Simulation summary

At the PBEsol+SOC level, Pt2Cu7 [P-31m] shows a calculated band gap of 0.00 eV.
At the M11 level, K3NaNb4O12 (potassium sodium niobium oxide) [Im-3m, no. 229] (-1.2% isotropic strain within the (111) plane) shows a calculated smallest direct gap of 8.339 eV.
According to HSE06, NaHgN3O6 [R3, no. 146] (remark: doubtful: two programs disagree under PBEsol) has a calculated band gap of 2.35 eV.
According to PBEsol, La3Au3Sb4 [I-43d] has a hole mass (harmonic mean over directions) of 0.531 m_e.
At the HSE06 level, CsCuF6 (cesium copper fluoride) [R-3, no. 148] shows a volume of 18.0 Å³/atom.
According to HSE06, ZnAl4As4S [R3m, no. 160] (-1.2% isotropic strain within the (0001) plane) has a calculated band gap of 2.02 eV.
At the CHGNet 0.3.0 (machine-learned potential) level, N-Nb2O5 (-1% isotropic strain within the (001) plane) shows an energy relative to the unstrained cell of 2.906 meV/atom and a mean in-plane stress, positive in tension of -3.191 GPa.
According to rev-vdW-DF2, MnBr3 (manganese bromide) [R-3, no. 148] (opposite spins on successive (0001) layers) has a net magnetic moment of 0.00 μB/atom.
At the MS2 level, Mn7Pb intermetallic [Fm-3m, no. 225] shows a density of states within about 0.2 eV of the Fermi level of 1.029 states/eV per atom, a spin polarisation near the Fermi level of -66.48 % and a largest spin moment on one atom of 3.846 μB.
According to HSE06, In3Ga4P6As [Cm, no. 8] has a mean electron effective mass of 0.10 m_e.
Experiment gives unstrained SiC (phase not stated) an electron mass of 0.6 m_e (mean value). According to GFN1-xTB (tight binding), 21H-SiC [P3m1, no. 156] (-2% isotropic strain within the (0001) plane) has a mean electron effective mass of 0.69 m_e.
At the PBEsol level, FePt2 intermetallic [I41/amd, no. 141] (spin-unpolarized) shows a calculated band gap of 0.00 eV.